{"formula": "germanium (space group Fd-3m) substitutionally doped with nitrogen to 3.4×10²⁰ atoms/cm³ (0.781 atomic percent)", "case": "periodically doped with neutral impurities, r2SCAN cell parameters from before doping", "xc": "r²SCAN", "remark": "not checked against measurements", "calculated change in Eg due only to the lattice strain from the dopants [eV]": 0.024}
{"formula": "O-doped GaAs (F-43m, 3.4×10²⁰ cm⁻³, 1.56% of As sites substituted)", "case": "periodically doped with neutral impurities, r2SCAN cell parameters from before doping", "xc": "r²SCAN", "remark": "not checked against measurements", "calculated change in Eg due only to the lattice strain from the dopants [eV]": 0.055}